{"formula": "interstitial H near the a-SiO2/a-InGaZnO4 interface", "case": "d = 5.3 Å from interface 1 into a-InGaZnO4, bonding: 1 O (q = +1), 1 Ga (q = -1)", "xc": "HISS", "remark": "one site in one model; one charge is only metastable; the glass itself may hold the carrier; the same calculation in HSE06 missed its lab check", "thermodynamic charge-state transition energy (+1/-1) measured from the valence band top of amorphous InGaZnO4 [eV]": 4.10}
{"formula": "O vacancy in the vicinity of the a-InGaZnO4/a-Al2O3 interface", "case": "site with 2 In and 2 Zn neighbors in amorphous InGaZnO4, 6.4 Å away from interface 1", "xc": "TASK", "remark": "one site in one model; the glass itself may hold the carrier; the defect moves or rebonds away from this site; not converged with the cell's size; a lower structure may be missing; the same calculation in HSE06 missed its lab check", "thermodynamic charge-state transition energy (+2/0) measured from the valence band top of amorphous InGaZnO4 [eV]": 2.47}